Simulation summary

When CH$_3$N_ads → CH$_2$N_ads + H_ads on aluminum-terminated Ni$_2$Al$_3$(10$\bar{1}$1) is calculated with optB88-vdW//rev-vdW-DF2 (remark: not checked against measurements), the ΔE$_r$ (each adsorbed species calculated separately) is -0.02 eV.

We ran RPBE//r2SCAN+rVV10 on the reaction NH2* → NH* + H* (ligand's decomposition on a metal; following NH3 → NH2* + H) on bare Ir(111) facet (surface cell area 1.02 nm²) (remark: not checked against measurements) and found that its E$_{rxn}$ is 0.05 eV.

When the reaction O-H* + O-SiH3* → (O)2SiH2* + H2 (later ligand exchange; following O-H* + SiH3(NiPr2) → O-SiH3* + HNiPr2; the grafted Si is bonded to one O of the surface) on OH-terminated α-cristobalite SiO$_2$(101) with 4.9 OH nm⁻² as single silanols (1.63 nm² surface cell) is calculated with RPBE//r2SCAN+rVV10 (remark: not checked against measurements), the reaction energy ΔE with the products at infinite separation is -0.62 eV, the E$_{adsorbed}$ products − E$_{reactants}$, before desorption is -0.55 eV and the desorption energy of the gas-phase product is -0.06 eV.

We ran r2SCAN+rVV10 on the reaction AsH* → As* + H* (decomposition of an adsorbed fragment; the group's H moves to a surface Si atom that is two bonds from its site) bridging the two atoms of one dimer (Si and Si) on Si$_{0.5}$Ge$_{0.5}$(001)-(2×1) at the Si in-plane lattice parameter (ε = −2.0%), otherwise clean (surface cell area 2.36 nm²) (remark: not checked against measurements; one random arrangement of the alloy) and found that its E$_{rxn}$ is -0.13 eV.

When CHCHCCHC(ads) → CHCHCCH(ads) + C(ads) on Rh(100) is calculated with optB88-vdW//rev-vdW-DF2 (remark: not checked against measurements), the ΔE$_r$ (each adsorbed species calculated separately) is -0.81 eV.

When the etch step SF4(g) → F (on 1 Al) + SF3 (on 1 O) (SF4 breaking its S-F bond) on pristine α-Al$_2$O$_3$(1$\bar{1}$02) (1.22 nm² supercell) is calculated with rev-vdW-DF2//r2SCAN+rVV10 (remark: not checked against measurements), the reaction energy ΔE$_r$ (product relative to isolated reactants) is -1.73 eV.

When the reaction Al(C2H5)2* → Al(C2H5)* + C2H5* on Al/Ru-terminated RuAl(110) is calculated with RPBE//rev-vdW-DF2 (remark: this method puts whole depositions too far uphill), the ΔE$_r$ (each adsorbed species calculated separately) is -0.24 eV.

We ran optB88-vdW//rev-vdW-DF2 on the reaction Hf(MeCp)* → Hf(cyclo[C(CH2)CHCHCHCH])* + H* on Hf/N-terminated HfN(100) (remark: this method puts whole depositions too far uphill) and found that its ΔE$_r$ (each adsorbed species calculated separately) is -0.42 eV.

When the elementary step CHNH* → HCN* + H* on the Al/Cu-terminated η2-CuAl(001) surface, with cell axes ordered b < c < a is calculated with r2SCAN+rVV10//rev-vdW-DF2 (remark: not checked against measurements), the ΔE$_r$ (each adsorbed species calculated separately) is 0.89 eV.

We ran RPBE//rev-vdW-DF2 on HCHO* → HCO* + H* on EtCp-precovered Ru(0001) (1.9 EtCp/nm²) (1.59 nm² surface supercell) (remark: not checked against measurements; an adsorbed state may be short-lived) and found that its ΔE$_r$ (each adsorbed species calculated separately) is -0.21 eV.

We ran optB88-vdW//rev-vdW-DF2 on the reaction SiI* + H* → HI* + Si* on Si-terminated TaSi2(10-12) precovered with 7.9 Si per nm² (1.53 nm² cell) (remark: not checked against measurements; the surface itself rearranges) and found that its ΔE$_r$ (each adsorbed species calculated separately) is 1.06 eV.

When the fragmentation of the Si(CH$_3$)$_3$(OC(CH$_3$)(CHC(CH$_3$)(O))) adsorbate into surface-bound Si(CH$_3$)$_2$(OC(CH$_3$)(CHC(CH$_3$)(O))) and CH$_3$ species on the nickel (111) surface is calculated with optB88-vdW//rev-vdW-DF2 (remark: not checked against measurements), the ΔE$_r$ (each adsorbed species calculated separately) is -0.14 eV.

We ran optB88-vdW//rev-vdW-DF2 on the reaction Zr(cyclo[CCHCHCHCH])(N(CH3)2)3* → Zr(N(CH3)2)3* + cyclo[CCHCHCHCH]* on Al-terminated D023-ZrAl3(110) (remark: this method puts whole depositions too far uphill) and found that its ΔE$_r$ (each adsorbed species calculated separately) is 0.10 eV.

When the reaction cyclo[C(CH3)(SiCl2)CHCHCHCH]* → cyclo[C(CH3)(SiCl)CHCHCHCH]* + Cl* on Si-terminated HfSi(210) (axes b < c < a) is calculated with optB88-vdW//rev-vdW-DF2 (remark: not checked against measurements), the ΔE$_r$ (each adsorbed species calculated separately) is -0.59 eV.

When the reaction Al(CH3CH(CH2)CH3)(dmap)* → Al(CH3CH(CH2)CH3)* + dmap* on Al-terminated NiAl(100) (dmap: 1-dimethylamino-2-propoxide) is calculated with RPBE//rev-vdW-DF2 (remark: this method puts whole depositions too far uphill), the ΔE$_r$ (each adsorbed species calculated separately) is -0.54 eV.

We ran r2SCAN+rVV10//rev-vdW-DF2 on the reaction CH3C(C)NH2* → CH2C(C)NH2* + H* on Co/Si-terminated CoSi2(110) (remark: not checked against measurements) and found that its ΔE$_r$ (each adsorbed species calculated separately) is 0.08 eV.

We ran RPBE//rev-vdW-DF2 on CH$_3$CHC_ads → CH$_2$CHC_ads + H_ads on silicon-terminated Mo$_5$Si$_3$(110) (remark: not checked against measurements) and found that its ΔE$_r$ (each adsorbed species calculated separately) is 0.11 eV.

When the etch step (*Ge)GeCl3 → *GeCl + GeCl2(g) (GeCl2 leaving; once the site has reacted with 2 HCl) on Ge(100)(2×1) with two H atoms per dimer (one on each Ge) (1.28 nm² supercell) is calculated with HSE06-D3(BJ)//r2SCAN+rVV10 (remark: r2SCAN+rVV10 missed its lab check on desorption; may include the relief of strain in an etched pit), the energy of reaction to form the isolated products is 1.30 eV and the desorption energy of the gas-phase product is 0.73 eV.